First-principles data

WSSe in #164; PET-OMat-S+D3(BJ) (machine-learned potential); isotropic shear modulus μ (Hill approximation) 37.70 GPa; E_VRH 93.43 GPa; C11 211.0 GPa; C12 45.29 GPa; C13 15.26 GPa; C33 62.84 GPa
La2Ti2O7 in Cmc21; WC; calculated min. direct gap 2.926 eV [measured: La2Ti2O7 (P21): optical gap = 4.0 eV]